Computed values

Crystal; System; Theory; Atomic spin population (Voronoi partitioning) [electrons]; PAW-sphere s spin population of the atom [electrons]; Site-projected net spin of p character (PAW sphere) [electrons]; d-projected spin magnetization within the atom's PAW sphere [electrons]
Si-I; complex of aluminum at a substitutional site and chromium at an interstitial site, charge 0, spin 5/2, about C3v symmetry, nucleus: Si with 4 Si at 2.35 to 2.36 Å, 4.56 Å from the atom with the most spin, mean of 3 alike; HSE; 0.009; 0.002; 0.001; 0.001